## wurtzite GaN in P6_3mc, No. 186, As substituting for N next to B substituting for Ga, charge +1, Cs symmetry, local vibrational mode: the 2nd highest of 7
r2SCAN meta-GGA results
Δω_harm (¹¹B→¹⁰B at defect B): 22.5 cm-1